{"formula": "La4O9Y2", "sg": "R3, no. 146", "case": "+1% biaxial strain in the (0001) plane", "xc": "MACE-MPA-0 (machine-learned potential)", "lowest optical-branch frequency at the BZ center (negative for an imaginary mode) [cm-1]": 72.47}
{"formula": "As2Ni2Sr", "sg": "I4/mmm, no. 139", "case": "+3% biaxial strain in the (001) plane, other dimensions held", "xc": "PET-MAD-S 1.6 (machine-learned potential)", "lowest optical-branch frequency at the BZ center (negative for an imaginary mode) [cm-1]": -65.71}
{"formula": "B4P2AsSb", "sg": "Cm", "xc": "GFN1-xTB (tight binding)", "lowest optical-branch frequency at the BZ center (negative for an imaginary mode) [cm-1]": 113.8}
{"formula": "Ga5S2Te3", "sg": "I4/mmm, no. 139", "xc": "PET-OMAD-S (machine-learned potential)", "lowest optical-branch frequency at the BZ center (negative for an imaginary mode) [cm-1]": -73.28}